Computed values

Formula, Case, Functional, Remark, Result
"Ge(111) capped by a monolayer of H, one on each topmost Ge", "etch step (*Ge)SiHCl2 + H(g) → *Ge• + SiH2Cl2(g) (H• breaking the last Si-Ge back bond, from the Si side), 1.25 nm² cell", rev-vdW-DF2//r²SCAN+rVV10, not checked against measurements, "binding energy of the reactant on the surface before reaction (negative if bound) -0.03 eV; ΔE_rxn (separated reactants → separated products, most favourable site found) -1.25 eV"
α-cristobalite SiO2(101) with 4.9 single silanols per nm², "reaction O-SiH3* + H2Se → O-SiH2(SeH)* + H2 (co-reactant's ligand exchange; following O-H* + SiH3(NiPr2) → O-SiH3* + HNiPr2; the grafted Si is bonded to one O of the surface), 1.63 nm² cell", HSE06-D3(BJ)//r²SCAN+rVV10 with a CCSD(T) cluster correction, not checked against measurements, "reactant Ead (negative for exothermic adsorption) -0.46 eV; reaction energy after byproduct desorption, relative to the separated reactants -0.71 eV; reaction energy from isolated reactants to adsorbed products (before desorption) -0.82 eV; desorption energy of the gaseous byproduct 0.10 eV"
hydroxylated α-phase Al2O3(0001) at 15.3 bridging OH per nm², "reaction O-H* + BF3 → O-BF2* + HF (first ligand exchange), 1.37 nm² cell", HSE06-D3(BJ)//r²SCAN+rVV10, not checked against measurements, "reactant Ead (negative for exothermic adsorption) -1.49 eV; reaction energy after byproduct desorption, relative to the separated reactants -0.17 eV; reaction energy from isolated reactants to adsorbed products (before desorption) -0.83 eV; desorption energy of the gaseous byproduct 0.66 eV"
β-ZrF4(100) slab, "ligand transfer F* + Ga(CH3)3 → CH3* + GaF(CH3)2, which hands CH3 to a top Zr atom (originally bonded to 6 F), 1.54 nm² cell", HSE06-D3(BJ)//r²SCAN+rVV10, not checked against measurements, "binding energy of the reactant on the surface before reaction (negative if bound) -0.83 eV; reaction energy ΔE = E(separated products) − E(separated reactants) 0.98 eV; reaction energy from the separated reactants to the adsorbed products, before desorption -0.89 eV; desorption energy of the product molecule 1.88 eV"
β-Si3N4(0001) with 6.0 NH2 and 6.0 NH per nm², "etch step (*N)2(*NH)SiH + H2O(g) → (*N)2SiH(OH)···*NH2 (H2O adding across the Si-N back bond (to *NH)), 1.50 nm² cell", rev-vdW-DF2//r²SCAN+rVV10, not checked against measurements, initial-state adsorption energy Ead (negative for binding) -0.55 eV
H-Si(110) surface with each top Si atom singly terminated, "etch step (*Si)(*SiH)2Si• + CH3F(g) → (*Si)(*SiH)2SiF + CH3(g) (the dangling bond taking F from CH3F), 1.25 nm² cell", HSE06-D3(BJ)//r²SCAN+rVV10 with a CCSD(T) cluster correction, not checked against measurements, initial-state adsorption energy Ead (negative for binding) -0.14 eV; reaction energy ΔEr (free reactants → free products) -0.97 eV; reaction energy from separated reactants to adsorbed products -1.10 eV; desorption energy E_des of the volatile product 0.13 eV
H-terminated Si0.5Ge0.5(100)-(2×1) with one H per dimer atom, "etch step (*Ge)2(*SiH)Ge• + CH2F2(g) → (*Ge)2(*SiH)GeF + CH2F(g) (the dangling bond taking F from CH2F2), 1.22 nm² cell", RPBE//r²SCAN+rVV10, not checked against measurements; one random arrangement of the alloy, initial-state adsorption energy Ead (negative for binding) 0.17 eV; reaction energy ΔEr (free reactants → free products) 0.42 eV; reaction energy from separated reactants to adsorbed products 0.57 eV; desorption energy E_des of the volatile product -0.16 eV
clean hexagonal La2O3(0001) surface, "ligand transfer O* + SF4 → O-SF3* + F*, which hands F to a top La atom (originally bonded to 6 O), 1.20 nm² cell", HSE06-D3(BJ)//r²SCAN+rVV10, not checked against measurements, "binding energy of the reactant on the surface before reaction (negative if bound) -1.45 eV; reaction energy ΔEr from the isolated reactants to the product -1.89 eV; energy of reaction at the most stable site found, referenced to the separated reactants -3.02 eV"
"(10-10) surface of fluorinated wurtzite-type ZnO, 11.9 F atoms/nm²", "ligand transfer F* + CH3OH → OCH3* + HF, which hands OCH3 to a top Zn atom (originally bonded to 4 F and 1 O), 1.34 nm² cell", r²SCAN+rVV10, "not checked against measurements; the surface is metastable, as it has a lower form", "binding energy of the reactant on the surface before reaction (negative if bound) -1.01 eV; reaction energy ΔE = E(separated products) − E(separated reactants) -0.04 eV; reaction energy from the separated reactants to the adsorbed products, before desorption -0.46 eV; desorption energy of the product molecule 0.41 eV"
HfF4 (100) surface, "ligand transfer F* + TiCl4 → Cl* + TiFCl3, which hands Cl to a top Hf atom (originally bonded to 6 F; already with 2 Cl in place of as many F), 1.52 nm² cell", r²SCAN+rVV10, not checked against measurements, binding energy of the reactant on the surface before reaction (negative if bound) -0.99 eV
clean InAs(001)-(2×4)β2, "reaction AsH2C(CH3)3(g) → AsHC(CH3)3* + H* (dissociative adsorption; AsHC(CH3)3 goes to the In atom and H to the As atom) at a threefold atom at the trench's edge and the dimer atom that it bears (bare In and bare As), 2.96 nm² cell", RPBE//r²SCAN+rVV10, not checked against measurements, "pre-reaction adsorption energy, negative when bound -0.02 eV; overall reaction energy, from the separated reactants to the product 0.13 eV"
"hydroxylated monoclinic HfO2(-111), with 2.3 terminal OH and 2.3 bridging OH per nm²", "reaction O-H* + Cu(acac)2 → O-Cu(acac)* + Hacac (first ligand exchange), 1.31 nm² cell", RPBE//r²SCAN+rVV10, not checked against measurements, "pre-reaction adsorption energy, negative when bound 0.40 eV; net reaction energy including product desorption, from separated reactants to separated products 1.09 eV; reaction energy ΔE, separated reactants → separated products, at the most favorable site found 0.33 eV; reaction energy from separated reactants to adsorbed products, before desorption 1.40 eV; desorption energy E_des (gaseous product) -0.31 eV"
anatase TiO2(001) ALD starting surface with 4.7 terminal hydroxyls (OH) per nm², "reaction (O)2Ti(NMe2)2* + H2O → (O)2Ti(NMe2)(OH)* + HNMe2 (co-reactant's ligand exchange; following O-H* + Ti(NMe2)4 → O-Ti(NMe2)3* + HNMe2 and then O-H* + O-Ti(NMe2)3* → (O)2Ti(NMe2)2* + HNMe2; the grafted Ti is bonded to two O of the surface), 1.28 nm² cell", r²SCAN+rVV10, not checked against measurements; other bonds change too; the starting fragment isn't quite the equation's, "pre-reaction adsorption energy, negative when bound -1.03 eV"
adsorbate-free Ge(001)-(2×1), "reaction SbH3(g) → SbH2* + H* (dissociative adsorption; SbH2 goes to the Ge atom and H to the Sn atom) at the two atoms of one dimer (bare Ge and bare Sn), 2.56 nm² cell", rev-vdW-DF2//r²SCAN+rVV10, not checked against measurements, "pre-reaction adsorption energy, negative when bound -0.65 eV; overall reaction energy, from the separated reactants to the product -1.24 eV"
clean (0001) face of AlN in the (2×2) aluminum-adatom phase, "reaction PH3(g) → PH2* + H* (dissociative adsorption; PH2 goes to the Al rest atom and H to the Al adatom) at an adatom and the nearest rest atom (bare Al and bare Al), 1.00 nm² cell", HSE06-D3(BJ)//r²SCAN+rVV10, not checked against measurements, reactant Ead (negative for exothermic adsorption) -1.64 eV
MgCl2 (10-14) surface, "ligand transfer Cl* + HI → I* + HCl, which hands I to a top Mg atom (originally bonded to 5 Cl), 1.56 nm² cell", ωB97M-V//r²SCAN+rVV10, not checked against measurements, "binding energy of the reactant on the surface before reaction (negative if bound) -0.36 eV; reaction energy ΔE = E(separated products) − E(separated reactants) 0.09 eV; reaction energy from the separated reactants to the adsorbed products, before desorption 0.25 eV"
otherwise clean GaN(10-10), "reaction NH3(g) + Cl* → NH2* + HCl(g) (exchange with a surface group; the molecule's H atom bonds to the surface group's Cl atom, and the rest of the molecule stays on the surface) at a surface Ga atom, a neighbouring N bears H, 1.32 nm² cell", ωB97M-V//r²SCAN+rVV10, not checked against measurements, "pre-reaction adsorption energy, negative when bound -1.87 eV; net reaction energy including product desorption, from separated reactants to separated products 1.51 eV; reaction energy from separated reactants to adsorbed products, before desorption 0.88 eV; desorption energy E_des (gaseous product) 0.63 eV"
LaF3 (0001) surface, "ligand transfer F* + Zn(CH3)2 → CH3* + ZnF(CH3), which hands CH3 to a top La atom (originally bonded to 9 F), 1.33 nm² cell", HSE06-D3(BJ)//r²SCAN+rVV10, not checked against measurements, "binding energy of the reactant on the surface before reaction (negative if bound) -0.74 eV; reaction energy from the separated reactants to the adsorbed products, before desorption 0.86 eV"
"diamond(111):H, one H on each outermost C", "etch step (*C)3CH + Br(g) → (*C)3C• + HBr(g) (Br• taking H), 0.88 nm² cell", rev-vdW-DF2//r²SCAN+rVV10, "not checked against measurements; the gas has taken charge in one state, which semilocal DFT tends to put too low; without the halogen atom's spin-orbit coupling", binding energy of the reactant on the surface before reaction (negative if bound) -1.07 eV
hydroxylated β-Ga2O3(010) with a terminal-OH coverage of 5.8 per nm² and a bridging-OH coverage of 5.8 per nm², "reaction O-H* + GaMe2(OiPr) → O-GaMe(OiPr)* + CH4 (first ligand exchange), 1.37 nm² cell", RPBE//r²SCAN+rVV10, not checked against measurements, "pre-reaction adsorption energy, negative when bound 0.05 eV; reaction energy ΔE, separated reactants → separated products, at the most favorable site found -1.08 eV"
α-AlF3(01-12) at its sixfold site, "ligand transfer F* + Al(C2H5)3 → C2H5* + AlF(C2H5)2, which hands C2H5 to a top Al atom (originally bonded to 6 F), 1.92 nm² cell", r²SCAN+rVV10, not checked against measurements, "binding energy of the reactant on the surface before reaction (negative if bound) -2.03 eV; reaction energy from the separated reactants to the adsorbed products, before desorption -1.52 eV; overall reaction energy for the lowest-energy surface structure found, separated reactants to separated products -0.06 eV"
"fluorinated bixbyite In2O3(111), F areal density 3.4 × 10¹⁴ cm⁻²", "ligand transfer F* + Si(CH3)3(NMe2) → NMe2* + SiF(CH3)3, which hands NMe2 to a top In atom (originally bonded to 3 O and 3 F), 1.78 nm² cell", RPBE//r²SCAN+rVV10, not checked against measurements; the reagent may bind far more strongly at the surface's O, binding energy of the reactant on the surface before reaction (negative if bound) 0.55 eV
bare monoclinic ZrO2(-111), "reaction GaMe3 → GaMe2* + Me* (dissociative adsorption), 1.33 nm² cell", r²SCAN+rVV10, not checked against measurements, reactant Ead (negative for exothermic adsorption) -1.57 eV; ΔE from reactants at infinite separation to product -1.14 eV